InGaZnO4 (P2/m), Li on Zn's site next to Li on Zn's site, with its cations ordered, net spin 0 μB at charge 0 and 1 μB at charge -1, in a metastable form at charge -1 by HISS (remark: from an extrapolated curve; such values missed their lab check) => lattice relaxation energy in charge state 0, starting from the relaxed structure of charge state -1 3.16 eV, lattice relaxation energy in charge state -1, starting from the relaxed structure of charge state 0 5.06 eV
wurtzite zinc oxide, Zn-site Pt, net spin 1 μB at charge +1 and 0 μB at charge 0 by r2SCAN meta-GGA (remark: the spin is unsure; such values missed their lab check) => lattice relaxation energy in charge state +1, starting from the relaxed structure of charge state 0 0.86 eV, Huang–Rhys factor in charge state +1, starting from the geometry of charge state 0 26, effective vibrational quantum ħΩ at charge +1 along the generalized coordinate Q between charge states +1 and 0 28 meV, lattice relaxation energy in charge state 0, starting from the relaxed structure of charge state +1 0.79 eV, Huang–Rhys factor in charge state 0, starting from the geometry of charge state +1 31, effective vibrational quantum ħΩ at charge 0 along the generalized coordinate Q between charge states +1 and 0 20 meV
calcium fluoride (CaF2) (Fm-3m), Ca-site La, net spin 0 μB at charge +1 and 1 μB at charge 0 by r2SCAN meta-GGA (remark: from an extrapolated curve; such values missed their lab check) => lattice relaxation energy in charge state 0, starting from the relaxed structure of charge state +1 1.47 eV, Huang–Rhys factor in charge state 0, starting from the geometry of charge state +1 36
wurtzite AlN (P63mc), Mg on Al's site next to a vacancy of Al, net spin 2 μB at charge +2 and 1 μB at charge +1, in a metastable form at charge +1 by HSE06 hybrid DFT (remark: the same atoms are lower as another defect; one charge is never the lowest (negative U); from an extrapolated curve; such values missed their lab check) => lattice relaxation energy in charge state +2, starting from the relaxed structure of charge state +1 0.78 eV, Huang–Rhys factor in charge state +2, starting from the geometry of charge state +1 11
tetragonal rutile tin dioxide, Sn-site Fe, net spin 4 μB at charge 0 and 5 μB at charge -1 by HSE06 hybrid DFT (remark: such values missed their lab check) => lattice relaxation energy in charge state 0, starting from the relaxed structure of charge state -1 0.83 eV, Huang–Rhys factor in charge state 0, starting from the geometry of charge state -1 16, effective vibrational quantum ħΩ at charge 0 along the generalized coordinate Q between charge states 0 and -1 44 meV, lattice relaxation energy in charge state -1, starting from the relaxed structure of charge state 0 1.05 eV, Huang–Rhys factor in charge state -1, starting from the geometry of charge state 0 20, effective vibrational quantum ħΩ at charge -1 along the generalized coordinate Q between charge states 0 and -1 48 meV
rhombohedral perovskite LAO, La-site vacancy, net spin 2 μB at charge -1 and 1 μB at charge -2 by HSE06 hybrid DFT (remark: from an extrapolated curve; such values missed their lab check) => lattice relaxation energy in charge state -1, starting from the relaxed structure of charge state -2 1.03 eV, Huang–Rhys factor in charge state -1, starting from the geometry of charge state -2 39
sinoite (disilicon dinitride oxide), Si-site Sb, net spin 1 μB at charge 0 and 0 μB at charge -1 by DD-r²SCAN (remark: such values missed their lab check) => lattice relaxation energy in charge state 0, starting from the relaxed structure of charge state -1 1.33 eV, Huang–Rhys factor in charge state 0, starting from the geometry of charge state -1 39, effective vibrational quantum ħΩ at charge 0 along the generalized coordinate Q between charge states 0 and -1 29 meV, lattice relaxation energy in charge state -1, starting from the relaxed structure of charge state 0 1.44 eV, Huang–Rhys factor in charge state -1, starting from the geometry of charge state 0 38, effective vibrational quantum ħΩ at charge -1 along the generalized coordinate Q between charge states 0 and -1 33 meV
beta-gallium(III) oxide (C2/m), Ga-site K, on the Ga site with 6 O neighbours at a mean 2.00 Å, net spin 0 μB at charge 0 and 1 μB at charge -1 by DD-r²SCAN (remark: a lower electronic state was found; one charge is never the lowest (negative U); from an extrapolated curve; such values missed their lab check) => lattice relaxation energy in charge state -1, starting from the relaxed structure of charge state 0 4.71 eV